DFT results

Calculations on Ag2CuTaTe4 (space group P-42m) with r2SCAN+rVV10 yield a basal-plane hole effective mass of 0.43 mₑ and a c-axis hole effective mass of 2.3 mₑ.
With HSE06 hybrid DFT, we obtain for IrMgPb2O6 (space group P21/c, No. 14) a calculated minimum direct band gap of 1.17 eV.
With r2SCAN meta-GGA, we obtain for Ru5FeNb6 (space group C2/m, No. 12) a D(E_F) of 0.92 per eV per atom.
With HSE06 hybrid DFT, we obtain for Ru2SrLi2O7 (space group I4/mmm, No. 139) a calculated minimum direct band gap of 1.92 eV.
With r2SCAN shifted to the HSE06 gap, we obtain for Cd3GeO5 (space group P4/nmm) a static index of refraction (electronic only) of 2.01, a high-frequency dielectric constant of 4.06, a 589 nm refractive index of 2.12, a birefringence Δn at long wavelengths of 0.005, a refractive-index anisotropy at 589 nm of 0.004 and an absorption threshold for vertical transitions at α = 1 μm⁻¹ of 2.71 eV.
Calculations on TlCsTe2 (space group I4/mcm, No. 140) with r2SCAN+rVV10 yield an electron effective mass in the ab plane of 0.29 mₑ and a m_e* along c of 0.27 mₑ.
Calculations on Ni10MgSc (space group Pmmm, No. 47) with r2SCAN meta-GGA yield a Drude plasma energy ħΩ_p of 4.33 eV, an rms electron group velocity at E_F of 3.36 ×10⁵ m/s, a ρλ of 10.3 ×10⁻¹⁶ Ω m², a minimum plasma energy ħω_p of 4.05 eV, a largest intraband plasma frequency of 4.59 eV and an electrical resistivity times electron mean free path (ρ·λ) for transport along the best axis of 8.34 ×10⁻¹⁶ Ω m².
With HSE06 hybrid DFT, we obtain for C2H8Cl5Hg2N (space group P21/c, No. 14) a calculated E_g of 3.8 eV.